First-principles data

Al2Li3Pd3 [Pmm2, #25] by DFT (PBE) → formation energy -0.51 eV/atom
Sr2YInTe5 [Cmc21] by optB88-vdW (remark: doubtful: it includes the strain energy of another functional's geometry) → formation energy -1.31 eV/atom